Simulation summary

bare (110)-oriented molybdenum surface, C atom (in C2H5N; bonded to 3 H and N) of the adsorbed product of the step NMe2* → MeN=CH2* + H* (earlier: NMe2 is adsorbed alone), coverage 0.89 per nm² / r2SCAN+rVV10 (remark: the product may have lower forms) / smallest bond length d(C–H) 1.09 angstrom / C-H bond length (max) 1.10 angstrom / r(C-N) 1.46 angstrom / height above the topmost non-hydrogen atom of the adsorbate-free surface 3.0 angstrom